DFT results

Compound & System & Functional & Remark & Log10 of an upper bound on the rate constant in s⁻¹ (300 °C, in 100 Pa of N2) \\
\hline
the gas-phase reaction Al(CH3)2F → Al(CH3)2 + F & - & a collision-limit estimate on ωB97M-V//PBE0-D3(BJ) with Lindemann falloff & not checked against measurements & -44.8 \\
gas-phase reaction Ta((CH3)3CN)(N(CH3)2)3 → Ta(N(CH3)2)3 + (CH3)3CN & - & a collision-limit estimate on CCSD(T)//PBE0-D3(BJ) with Lindemann falloff & not checked against measurements; a species has a lower, rearranged form; the products need a change of spin & -34.5 \\
the gas-phase reaction Ni(EtCp)2 → Ni(cyclo[C(CH2)CHCHCHCH])(EtCp) + CH3 & - & a collision-limit estimate on PBE0-D3(BJ) with Lindemann falloff & not checked against measurements & -8.0 \\
gas-phase reaction BH2OC(CF3)(CHC(CF3)(O)) → BHOC(CF3)(CHC(CF3)(O)) + H & - & a collision-limit estimate on PBE0-D3(BJ) with Lindemann falloff & not checked against measurements & 0.4 \\
gas-phase reaction WOI3 → WOI2 + I & - & a collision-limit estimate on PBE0-D3(BJ) with Lindemann falloff & not checked against measurements & -6.9 \\
the gas-phase reaction cyclo[C(CH2CH3)CH2CH2CH2CH] → cyclo[C(CH2CH3)CH2CH2CHCH] + H & - & a collision-limit estimate on ωB97M(2)//PBE0-D3(BJ) with Lindemann falloff & not checked against measurements & -15.6 \\
gas-phase reaction CH3CH(CH3)NCHCHNH → CH3CHCH3 + NHCHCHN & - & a collision-limit estimate on ωB97M-V//PBE0-D3(BJ) with Lindemann falloff & not checked against measurements & -8.8 \\
gas-phase reaction Mo((CH3)3CN)2Cl2 → Mo(CH3C(CH3)N)((CH3)3CN)Cl2 + CH3 & - & a collision-limit estimate on r²SCAN-D4//PBE0-D3(BJ) with Lindemann falloff & not checked against measurements & -0.9 \\
gas-phase reaction CH3NCO → CH3N + CO & - & a collision-limit estimate on ωB97M(2)//PBE0-D3(BJ) with Lindemann falloff & not checked against measurements; the products need a change of spin & -12.3 \\
gas-phase reaction Al(dmap)I2 → Al(CH3NCH2CH(CH3)O)I2 + CH3 & dmap: 1-dimethylamino-2-propoxide & a collision-limit estimate on PBE0-D3(BJ) with Lindemann falloff & not checked against measurements & -8.4 \\
gas-phase reaction Pt(acac)2 → Pt(acac) + acac & acac: acetylacetonate & a collision-limit estimate on CCSD(T)//PBE0-D3(BJ) with Lindemann falloff & not checked against measurements & -20.3 \\
the gas-phase reaction Al(CH3)2Cl → Al(CH3)2 + Cl & - & a collision-limit estimate on PBE0-D3(BJ) with Lindemann falloff & not checked against measurements & -29.4 \\
gas-phase reaction CH2C(NH2)NH2 → CH2C(NH)NH2 + H & - & a collision-limit estimate on CCSD(T)//PBE0-D3(BJ) with Lindemann falloff & not checked against measurements & -15.5 \\
the gas-phase reaction CoI2 → CoI + I & - & a collision-limit estimate on PBE0-D3(BJ) with Lindemann falloff & not checked against measurements; spin-orbit coupling is treated only roughly & -14.9 \\
gas-phase reaction SiCl3OCH(CH2N(CH3)2)(CH3) → CH3N(CH2)CH3 + SiCl3OCHCH3 & - & a collision-limit estimate on CCSD(T)//PBE0-D3(BJ) with Lindemann falloff & not checked against measurements & -9.6 \\
gas-phase reaction Mo(N(CH3)2)4 → Mo(N(CH3)2)3 + N(CH3)2 & - & a collision-limit estimate on ωB97M(2)//PBE0-D3(BJ) with Lindemann falloff & not checked against measurements; the products need a change of spin & -7.7 \\
gas-phase reaction Cu(hfac)2 → Cu(CF3C(O)CHCO)(hfac) + CF3 & hfac: hexafluoroacetylacetonate & a collision-limit estimate on PBE0-D3(BJ) with Lindemann falloff & not checked against measurements & -6.5 \\
gas-phase reaction HfCp2Cl2 → HfCp2Cl + Cl & - & a collision-limit estimate on PBE0-D3(BJ) with Lindemann falloff & not checked against measurements & -23.4 \\
gas-phase reaction cyclo[CH(CH(CH3)2)CH2CH2CH(CH3)CH2CH2] → cyclo[CH(CH3)CH2CH2CH(CHCH3)CH2CH2] + CH3 & - & a collision-limit estimate on r²SCAN-D4//PBE0-D3(BJ) with Lindemann falloff & not checked against measurements & -8.8 \\
gas-phase reaction CH2CHOH → CH2CHO + H & - & a collision-limit estimate on ωB97M(2)//PBE0-D3(BJ) with Lindemann falloff & not checked against measurements & -16.3 \\
the gas-phase reaction Al(iPr-amd)I2 → AlHI2 + CH3CH(CH3)NC(CH3)NC(CH3)CH3 & iPr-amd: N,N'-diisopropylacetamidinate & transition-state theory on ωB97M(2)//PBE0-D3(BJ) with Lindemann falloff & the same calculation in ωB97M-V missed its lab check on main-group rates; the saddle lies below the separated products; a bond opens before this saddle, over an unknown barrier & -8.0 \\
gas-phase reaction CFCOH → CFCO + H & - & a collision-limit estimate on ωB97M-V//PBE0-D3(BJ) with Lindemann falloff & not checked against measurements & -11.3 \\
gas-phase reaction Al(CH3)ClI → Al(CH3)Cl + I & - & a collision-limit estimate on ωB97M(2)//PBE0-D3(BJ) with Lindemann falloff & not checked against measurements & -15.8 \\
the gas-phase reaction AlHBr2 → AlHBr + Br & - & a collision-limit estimate on CCSD(T)//PBE0-D3(BJ) with Lindemann falloff & not checked against measurements & -25.2 \\